First-principles data

otherwise H-covered Si(110), reaction Si2H6(g) → SiH3* + SiH3* (dissociative adsorption) at two bonded surface atoms (bare Si and bare Si), 1.25 nm² cell | transition-state theory on HSE06-D3(BJ)//r²SCAN+rVV10 (remark: r2SCAN+rVV10 missed its lab check on barriers) | log₁₀ of the first-order rate constant for reaction from the adsorbed state, in s⁻¹, at 800 °C 10.8 | log₁₀ of the first-order rate constant for reaction from the adsorbed state, in s⁻¹, at 1000 °C 11.0